Computed values

Q: What does transition-state theory on HSE06-D3(BJ)//r²SCAN+rVV10 give for the reaction O-[C4H12NSi]* + Ru(EtCp)(NC4H4) → O-Ru(NC4H4)* + [C4H12NSi]EtCp (Ru(EtCp)(NC4H4) = (ethylcyclopentadienyl)(pyrrolyl)ruthenium) at a full inhibitor layer of bis(dimethylamino)dimethylsilane (bound by SiMe2(NMe2)2 + H* → SiC4H12N* + C2H7N; 0.7 per nm²) on methylated amorphous SiO2 (a model of SiOCH), with 2.8 Si-CH3 and 1.4 OH per nm² (1.45 nm² cell, gas at 10 Pa) (remark: not checked against measurements; a higher saddle may lie on the way; no saddle was found; one patch of a glass that a learned potential made; the products lie above the transition state; the slab may have a lower form; with estimated vibrations)?
A: The log10 of the net rate per site in s⁻¹, ignoring competing reactions (150 °C) is -41.8, the log10 of the net rate per site in s⁻¹, ignoring competing reactions (250 °C) is -32.9 and the log10 of the net rate per site in s⁻¹, ignoring competing reactions (350 °C) is -27.0.

Task: estimate the transition-state theory on optB88-vdW//r²SCAN+rVV10 result for the reaction [C5H7O2]* + Hf(OtBu)4 → OtBu* + [C5H7O2]Hf(OtBu)3 (Hf(OtBu)4 = tetrakis(tert-butoxo)hafnium) at a full inhibitor layer of acetylacetone (enol) (bound by Hacac + NH2* → C5H7O2* + NH3; 3.4 per nm²), less one molecule per cell, on a-Si<sub>3</sub>N<sub>4</sub> slab terminated by NH<sub>2</sub> (4.3 nm⁻²) and NH (4.3 nm⁻²) (1.16 nm² surface unit cell, gas-phase pressure of 10 Pa) (remark: not checked against measurements; crowded by its periodic images; from a constrained structure, not a true saddle; its edge-sharing tetrahedra may be unusually reactive; one patch of a glass that a learned potential made; the final products' energy is unknown; the slab has a lower form; with estimated vibrations).
Answer: log10 of the net rate per site in s⁻¹, ignoring competing reactions (150 °C) -44.6, log10 of the net rate per site in s⁻¹, ignoring competing reactions (250 °C) -36.8 and log10 of the net rate per site in s⁻¹, ignoring competing reactions (350 °C) -32.0